DFT results

With r2SCAN, we obtain for the (10-10) surface of Ti3Mo3Al2 [R32] (6.1 Å film) a ⟨dNN⟩ of 2.553 angstrom, a separation of the film's two opposite outermost atomic planes of 4.845 angstrom and a minimum interatomic distance of 2.418 angstrom. Calculations on Pt4NiCu4 (001) [No. 139] (3.7 Å film) with PBEsol yield a ⟨dNN⟩ of 2.499 angstrom, a separation of the film's two opposite outermost atomic planes of 1.756 angstrom and a minimum interatomic distance of 2.493 angstrom.